Crystal	Symmetry	Method	Result
Ba4Sn2F	I4/mmm	DFT-r2SCAN	per-atom electron population of the occupied Ba(5p) states 6.0; occupied Ba 5p band centre relative to EF -14.07 eV; per-atom electron population of the occupied Sn(5s) states 1.7; occupied Sn 5s band centre relative to EF -6.15 eV; per-atom electron population of the occupied Sn(5p) states 4.1; occupied Sn 5p band centre relative to EF -0.68 eV
Na2Co(SeO4)2·2H2O	P-1	r2SCAN+U	per-atom electron population of the occupied Co(3d) states 7.2; centre of gravity of the occupied Co 3d states with respect to the top of the valence band -2.07 eV; per-atom electron population of the occupied H(1s) states 0.4; centre of gravity of the occupied H 1s states with respect to the top of the valence band -7.64 eV; per-atom electron population of the occupied Se(4p) states 1.4; centre of gravity of the occupied Se 4p states with respect to the top of the valence band -5.90 eV
Cs8Au3HBr4	R-3m	r2SCAN+rVV10	per-atom electron population of the occupied Cs(5p) states 6.0; centre of gravity of the occupied Cs 5p states with respect to the top of the valence band -8.15 eV; per-atom electron population of the occupied Au(5d) states 10; centre of gravity of the occupied Au 5d states with respect to the top of the valence band -1.98 eV; per-atom electron population of the occupied H(1s) states 1.6; centre of gravity of the occupied H 1s states with respect to the top of the valence band -0.05 eV
Sc6Sn2Sb	P-62m	DFT-r2SCAN	per-atom electron population of the occupied Sc(3d) states 1.9; occupied Sc 3d band centre relative to EF -1.56 eV; per-atom electron population of the occupied Sn(5s) states 1.4; occupied Sn 5s band centre relative to EF -7.80 eV; per-atom electron population of the occupied Sn(5p) states 3.5; occupied Sn 5p band centre relative to EF -2.38 eV
Li2Pd3B	P4_332	DFT-r2SCAN	per-atom electron population of the occupied Pd(4d) states 9.3; occupied Pd 4d band centre relative to EF -3.13 eV; per-atom electron population of the occupied B(2p) states 2.5; occupied B 2p band centre relative to EF -4.07 eV
YAg2AsSe4	P2/m	DFT-r2SCAN	per-atom electron population of the occupied Se(4p) states 4.7; centre of gravity of the occupied Se 4p states with respect to the top of the valence band -2.91 eV
ZnO	P42/mnm	DFT-r2SCAN	per-atom electron population of the occupied Zn(3d) states 9.9; centre of gravity of the occupied Zn 3d states with respect to the top of the valence band -4.69 eV; per-atom electron population of the occupied O(2p) states 5.4; centre of gravity of the occupied O 2p states with respect to the top of the valence band -3.16 eV
BaAgIn3	I4mm	DFT-r2SCAN	per-atom electron population of the occupied Ba(5p) states 6.0; occupied Ba 5p band centre relative to EF -13.84 eV; per-atom electron population of the occupied Ag(4d) states 9.8; occupied Ag 4d band centre relative to EF -5.05 eV; per-atom electron population of the occupied In(5s) states 1.3; occupied In 5s band centre relative to EF -5.28 eV